SnCdCu2Te4 (No. 121) by DFT (PBE) → formation enthalpy -0.22 eV/atom
Dy5Ni2Cd4 (Pbam) by DFT (PBE) → formation enthalpy -0.40 eV/atom